Simulation summary

Crystal; Space group; Case; Method; Result
Cu2In2Sb; C2/m; -; PBEsol; "density of states within about 0.2 eV of the Fermi level 0.354 states/eV per atom; shear modulus (Hill average) 14.65 GPa; Young's modulus (Hill average) 41.01 GPa; Poisson's ratio (Hill average) 0.400; longitudinal speed of sound in a polycrystal 3.342 km/s; transverse speed of sound in a polycrystal 1.363 km/s"
MgSc2Br6; C2/m; neutral Sc_i, 27-atom simulation cell; LDA; density of states within about 0.4 eV of the Fermi level 0.521 states/eV per atom
MgV2O5; Cmcm; -; DD-RSH-CAM; "calculated gap between filled and empty levels 6.013 eV; largest spin moment on one atom 0.830 μB"
TiRhCo4; F-43m; -; PBEsol+DMFT; "largest lasting moment of a d shell in the paramagnet 0.666 μB; largest instantaneous moment of a d shell 1.606 μB"